Calculated properties

We ran r2SCAN+rVV10//rev-vdW-DF2 on the surface reaction Ru(CO)₃_ads → Ru(CO)₂_ads + CO_ads over Ru(101̄5) (remark: the same calculation in rev-vdW-DF2 missed its lab check) and found that its activation energy (Ea) relative to the adsorbed reactant state is 0.05 eV.
When the reaction CN* → C* + N* on Ir(111) precovered with 7.8 CH per nm² (1.03 nm² of surface per periodic cell) is calculated with RPBE//rev-vdW-DF2 (remark: the barrier may be too high, as the path starts above the reactants' lowest state), the activation energy (Ea) relative to the adsorbed reactant state is 3.40 eV, the Ea of the reverse step, with the products adsorbed apart as the reference is 1.93 eV and the difference in gas-referenced transition-state energy between the covered and clean surfaces (covered − clean) is 1.58 eV.
When the ligand dissociation step on Al-terminated gamma-TiAl(110) (Al(N(CH₃)₂)(C₂H₅)* → Al(C₂H₅)* + N(CH₃)₂*) is calculated with optB88-vdW//rev-vdW-DF2 (remark: the same calculation in rev-vdW-DF2 missed its lab check), the activation energy (Ea) relative to the adsorbed reactant state is 0.72 eV.
We ran optB88-vdW//rev-vdW-DF2 on Si₃H₈* dissociation to SiH₃SiHSiH₃* and H* on C54-phase TiSi₂(131) with mixed Si/Ti termination (indexed with a < b < c) (remark: the same calculation in rev-vdW-DF2 missed its lab check; it probably has a faster way to split) and found that its activation energy (Ea) relative to the adsorbed reactant state is 0.11 eV and its ETS − E(gas-phase reactant) is -1.78 eV.
We ran rev-vdW-DF2 on AlH₃(N(CH₃)₃)* → AlH₂(N(CH₃)₃)* + H* on Al/Ir-terminated IrAl(110) (remark: this method missed its lab check; it probably has a faster way to split) and found that its activation energy (Ea) relative to the adsorbed reactant state is 0.16 eV and its ETS − E(gas-phase reactant) is -3.50 eV.
When CCCHCHCC* dissociation to CCCHCCC* + H* at the (321) surface of molybdenum is calculated with optB88-vdW//rev-vdW-DF2 (remark: the same calculation in rev-vdW-DF2 missed its lab check), the activation energy (Ea) relative to the adsorbed reactant state is 1.10 eV.
When the surface reaction CH₂C(C)CH₂(ads) → CH₂CCH₂(ads) + C(ads) on Mo/N-terminated β-Mo₂N(001) is calculated with RPBE//rev-vdW-DF2, the activation energy (Ea) relative to the adsorbed reactant state is 2.00 eV.
We ran RPBE//rev-vdW-DF2 on the reaction Mo((CH3)3CN)* → Mo* + (CH3)3CN* on Si-terminated tetragonal MoSi2(112) (remark: a much lower path may exist) and found that its activation energy (Ea) relative to the adsorbed reactant state is 1.94 eV.